Calculated properties

With r²SCAN, we obtain for HfZrCN in P3m1 an electronic DOS in a window of about ±0.2 eV centered on the Fermi energy of 0.287 states/eV per atom, an avg. Fermi velocity v_F of 5.539 10⁵ m/s, a VRH shear modulus G of 151.6 GPa, a Young's modulus (Voigt–Reuss–Hill average) of 377.0 GPa, an elastic stiffness constant C11 of 479.4 GPa and an elastic stiffness constant C12 of 155.4 GPa.